trigonal SnZrS2Te2 (space group P3m1, no. 156), +0.75% uniaxial strain along [11-20] / rVV10 / a 3.914 Å / lattice parameter c 12.64 Å / crystallographic density Dx 5.217 g cm⁻³ / average nearest-neighbor distance 2.740 Å / shortest Sn–neighbor distance in the first coordination shell 2.676 Å / first-shell Sn bond distance (max.) 2.975 Å
trigonal Sn6STe5 (space group P-3m1, no. 164) / r2SCAN meta-GGA / a 4.441 Å / lattice parameter c 21.72 Å / crystallographic density Dx 6.189 g cm⁻³ / average nearest-neighbor distance 3.121 Å / shortest Te–neighbor distance in the first coordination shell 3.171 Å / first-shell Te bond distance (max.) 3.178 Å
Cd5STe4 (space group I-4m2) / r2SCAN meta-GGA / a 4.556 Å / lattice parameter c 31.85 Å / crystallographic density Dx 5.549 g cm⁻³ / average nearest-neighbor distance 2.761 Å
rhombohedral HgNa3F6 (space group R3, no. 146), at 4 GPa / r2SCAN meta-GGA / a 5.652 Å / lattice parameter c 14.31 Å / crystallographic density Dx 4.825 g cm⁻³ / average nearest-neighbor distance 2.169 Å / shortest F–neighbor distance in the first coordination shell 2.153 Å / first-shell F bond distance (max.) 2.316 Å